Simulation summary

[optB88-vdW] Al6P5N [P31m] (remark: doubtful: it includes the strain energy of another functional's geometry): excess enthalpy over a mechanical mixture of P63mc AlN and P63mc AlP = 83.23 meV per atom